First-principles data

r2SCAN meta-GGA run on wurtzite ZnO in P63mc, gap: name QSGW with the vertex gap 4.046 direct_gap 4.046, wavelength: 222 finished: absorption coefficient at 222 nm = 18.74 per μm, calculated Kane energy EP of the lowest direct interband transition = 3.18 eV